Compound	Space group	Method	Hole mass m_h at 22° off the b-axis [m₀]	Hole mass m_h at 19 degrees from [011] [m₀]	Effective hole mass along a direction tilted 17° from the normal to the b–c plane [m₀]
triclinic Bi2AuNpO8	P-1, triclinic	r2SCAN	1.1	1.5	3.5